Simulation summary

crystal & symmetry & method & shear modulus G [GPa] & modulus of elasticity in tension [GPa] \\
\hline
Sc2B2I & P63/mmc & r2SCAN meta-GGA & 90 & 209 \\
Sr3Te2Br2 & R-3m & r2SCAN+rVV10 & 13 & 33 \\
Ba2Sr2Ga2TiTeO12 & R-3m & r2SCAN meta-GGA & 66 & 173 \\
CrTiO5 & Pnma & r2SCAN meta-GGA & 31 & 74 \\